Calculated properties

1. Pb2ZrTiO6 (space group Amm2), +1% uniaxial strain along [010]: DFT-PBE distance from lead to the furthest atom in its first coordination sphere 3.041 Å, average strain perpendicular to the loading direction -0.723 %
2. Ba2HfO4 (space group I4/mmm), [001] axis strained uniaxially by -2%: HSE06@PBE calculated lowest direct band-gap energy E_dir 5.266 eV
3. MoGeSi (space group P4/mmm): DFT-PBEsol calculated energy band gap 0.0 eV
4. trigonal tellurium (space group P3221): B3PW91 (remark: doubtful: it includes the strain energy of another functional's geometry) ΔE (vs. P3121 phase) -0.07 meV atom⁻¹